First-principles data

tetragonal B3Al2Sb5 (I-4m2), (001) plane strained biaxially by -0.5% by DFT-PBE → (001) out-of-plane strain 0.344 %